Computed values

crystal & method & remark & result \\
\hline
Co$_{78}$Zr$_{15}$B$_7$ glass & r²SCAN & a learned potential made the glass & harmonic specific heat at 100 K 0.226 J/(g K); harmonic specific heat at 150 K 0.300 J/(g K); harmonic specific heat at 200 K 0.339 J/(g K); harmonic specific heat at 250 K 0.362 J/(g K); harmonic specific heat at 300 K 0.375 J/(g K); harmonic specific heat at 400 K 0.390 J/(g K) \\
Ge$_{28}$Sb$_{14}$Te$_{34}$Se$_{24}$ glass & r2SCAN+rVV10 & a learned potential made the glass & harmonic specific heat at 100 K 0.193 J/(g K); harmonic specific heat at 150 K 0.220 J/(g K); harmonic specific heat at 200 K 0.232 J/(g K); harmonic specific heat at 250 K 0.238 J/(g K); harmonic specific heat at 300 K 0.242 J/(g K); harmonic specific heat at 400 K 0.245 J/(g K) \\
72.2TiO$_2$-15.5SiO$_2$-9.3GeO$_2$-3.1La$_2$O$_3$ glass (mol%) & r2SCAN+rVV10 & a learned potential made the glass & harmonic specific heat at 500 K 0.759 J/(g K); harmonic specific heat at 600 K 0.791 J/(g K) \\
23.1Al$_2$O$_3$-46.2SiO$_2$-20Y$_2$O$_3$-10.8P$_2$O$_5$ glass (mol%) & r2SCAN+rVV10 & a learned potential made the glass & harmonic specific heat at 100 K 0.233 J/(g K); harmonic specific heat at 150 K 0.361 J/(g K); harmonic specific heat at 200 K 0.467 J/(g K); harmonic specific heat at 250 K 0.552 J/(g K); harmonic specific heat at 300 K 0.621 J/(g K); harmonic specific heat at 400 K 0.721 J/(g K) \\
85.7HfO$_2$-14.3Al$_2$O$_3$ glass (mol%) & r2SCAN+rVV10 & a learned potential made the glass & harmonic specific heat at 100 K 0.122 J/(g K); harmonic specific heat at 150 K 0.186 J/(g K); harmonic specific heat at 200 K 0.238 J/(g K); harmonic specific heat at 250 K 0.278 J/(g K); harmonic specific heat at 300 K 0.308 J/(g K); harmonic specific heat at 400 K 0.347 J/(g K) \\
Mg$_{56}$Cu$_{23}$P$_{21}$ glass & r²SCAN & a learned potential made the glass; the alloy has partly unmixed & harmonic specific heat at 500 K 0.695 J/(g K); harmonic specific heat at 600 K 0.702 J/(g K) \\
W$_{56}$N$_{39}$Pd$_5$ glass & r²SCAN & a learned potential made the glass & harmonic specific heat at 100 K 0.100 J/(g K); harmonic specific heat at 150 K 0.130 J/(g K); harmonic specific heat at 200 K 0.151 J/(g K); harmonic specific heat at 250 K 0.167 J/(g K); harmonic specific heat at 300 K 0.178 J/(g K); harmonic specific heat at 400 K 0.193 J/(g K) \\
amorphous Al57Hf43 oxynitride with 5% N & r2SCAN+rVV10 & a learned potential made the glass & harmonic specific heat at 100 K 0.136 J/(g K); harmonic specific heat at 150 K 0.218 J/(g K); harmonic specific heat at 200 K 0.290 J/(g K); harmonic specific heat at 250 K 0.346 J/(g K); harmonic specific heat at 300 K 0.390 J/(g K); harmonic specific heat at 400 K 0.448 J/(g K) \\
Al$_{0.39}$B$_{0.32}$Si$_{0.29}$O$_{0.674}$N$_{0.647}$ glass & r2SCAN+rVV10 & a learned potential made the glass & harmonic specific heat at 500 K 1.06 J/(g K); harmonic specific heat at 600 K 1.13 J/(g K) \\
Fe$_{68}$Zr$_{20}$P$_{12}$ glass & r²SCAN & a learned potential made the glass & harmonic specific heat at 100 K 0.233 J/(g K); harmonic specific heat at 150 K 0.310 J/(g K); harmonic specific heat at 200 K 0.349 J/(g K); harmonic specific heat at 250 K 0.370 J/(g K); harmonic specific heat at 300 K 0.383 J/(g K); harmonic specific heat at 400 K 0.397 J/(g K) \\
35HfO$_2$-35TiO$_2$-30ZrO$_2$ glass (mol%) & r2SCAN+rVV10 & a learned potential made the glass & harmonic specific heat at 100 K 0.156 J/(g K); harmonic specific heat at 150 K 0.243 J/(g K); harmonic specific heat at 200 K 0.312 J/(g K); harmonic specific heat at 250 K 0.364 J/(g K); harmonic specific heat at 300 K 0.402 J/(g K); harmonic specific heat at 400 K 0.451 J/(g K) \\
Hf$_{0.5}$Lu$_{0.39}$Si$_{0.11}$O$_{0.775}$N$_{0.687}$ glass & r2SCAN+rVV10 & a learned potential made the glass & harmonic specific heat at 100 K 0.116 J/(g K); harmonic specific heat at 150 K 0.164 J/(g K); harmonic specific heat at 200 K 0.202 J/(g K); harmonic specific heat at 250 K 0.232 J/(g K); harmonic specific heat at 300 K 0.254 J/(g K); harmonic specific heat at 400 K 0.282 J/(g K) \\
Si$_{0.74}$Al$_{0.26}$O$_{1.654}$N$_{0.144}$ glass & r2SCAN+rVV10 & a learned potential made the glass & harmonic specific heat at 500 K 0.979 J/(g K); harmonic specific heat at 600 K 1.04 J/(g K) \\
Ni$_{55}$Ir$_{18}$P$_{18}$Ta$_9$ glass & r²SCAN & a learned potential made the glass & harmonic specific heat at 100 K 0.159 J/(g K); harmonic specific heat at 150 K 0.208 J/(g K); harmonic specific heat at 200 K 0.233 J/(g K); harmonic specific heat at 250 K 0.248 J/(g K); harmonic specific heat at 300 K 0.257 J/(g K); harmonic specific heat at 400 K 0.267 J/(g K) \\
Sb$_{36}$Ge$_{31}$Se$_{33}$ glass & r2SCAN+rVV10 & a learned potential made the glass & harmonic specific heat at 500 K 0.266 J/(g K); harmonic specific heat at 600 K 0.267 J/(g K) \\
Ge$_{23}$Sb$_{20}$S$_{38}$Te$_{19}$ glass & r2SCAN+rVV10 & a learned potential made the glass & harmonic specific heat at 100 K 0.212 J/(g K); harmonic specific heat at 150 K 0.256 J/(g K); harmonic specific heat at 200 K 0.279 J/(g K); harmonic specific heat at 250 K 0.293 J/(g K); harmonic specific heat at 300 K 0.301 J/(g K); harmonic specific heat at 400 K 0.309 J/(g K) \\
Si$_{0.61}$Y$_{0.39}$O$_{1.381}$N$_{0.283}$ glass & r2SCAN+rVV10 & a learned potential made the glass & harmonic specific heat at 100 K 0.210 J/(g K); harmonic specific heat at 150 K 0.327 J/(g K); harmonic specific heat at 200 K 0.422 J/(g K); harmonic specific heat at 250 K 0.498 J/(g K); harmonic specific heat at 300 K 0.560 J/(g K); harmonic specific heat at 400 K 0.648 J/(g K) \\
amorphous Sb5S48Te47 & r2SCAN+rVV10 & a learned potential made the glass & harmonic specific heat at 100 K 0.213 J/(g K); harmonic specific heat at 150 K 0.250 J/(g K); harmonic specific heat at 200 K 0.269 J/(g K); harmonic specific heat at 250 K 0.280 J/(g K); harmonic specific heat at 300 K 0.287 J/(g K); harmonic specific heat at 400 K 0.295 J/(g K) \\
Fe$_{44}$P$_{25}$Co$_{17}$Si$_{14}$ glass & r²SCAN & a learned potential made the glass & harmonic specific heat at 500 K 0.514 J/(g K); harmonic specific heat at 600 K 0.521 J/(g K) \\
Fe$_{30}$Co$_{27}$Cr$_{27}$Nb$_{16}$ glass & r²SCAN & a learned potential made the glass; some cells are partly ordered & harmonic specific heat at 100 K 0.233 J/(g K); harmonic specific heat at 150 K 0.307 J/(g K); harmonic specific heat at 200 K 0.344 J/(g K); harmonic specific heat at 250 K 0.364 J/(g K); harmonic specific heat at 300 K 0.375 J/(g K); harmonic specific heat at 400 K 0.387 J/(g K) \\
59SiO$_2$-31.7MgO-6La$_2$O$_3$-3.3K$_2$O glass (mol%) & r2SCAN+rVV10 & a learned potential made the glass & harmonic specific heat at 100 K 0.254 J/(g K); harmonic specific heat at 150 K 0.388 J/(g K); harmonic specific heat at 200 K 0.496 J/(g K); harmonic specific heat at 250 K 0.581 J/(g K); harmonic specific heat at 300 K 0.650 J/(g K); harmonic specific heat at 400 K 0.749 J/(g K) \\
73.4SiO$_2$-20.3B$_2$O$_3$-6.3Al$_2$O$_3$ glass (mol%) & r2SCAN+rVV10 & a learned potential made the glass & harmonic specific heat at 100 K 0.288 J/(g K); harmonic specific heat at 150 K 0.440 J/(g K); harmonic specific heat at 200 K 0.571 J/(g K); harmonic specific heat at 250 K 0.683 J/(g K); harmonic specific heat at 300 K 0.779 J/(g K); harmonic specific heat at 400 K 0.930 J/(g K) \\
45.7HfO$_2$-40ZrO$_2$-14.3Al$_2$O$_3$ glass (mol%) & r2SCAN+rVV10 & a learned potential made the glass & harmonic specific heat at 500 K 0.450 J/(g K); harmonic specific heat at 600 K 0.467 J/(g K) \\
83HfO$_2$-17SiO$_2$ glass (mol%) & r2SCAN+rVV10 & a learned potential made the glass & harmonic specific heat at 100 K 0.122 J/(g K); harmonic specific heat at 150 K 0.182 J/(g K); harmonic specific heat at 200 K 0.230 J/(g K); harmonic specific heat at 250 K 0.267 J/(g K); harmonic specific heat at 300 K 0.294 J/(g K); harmonic specific heat at 400 K 0.331 J/(g K) \\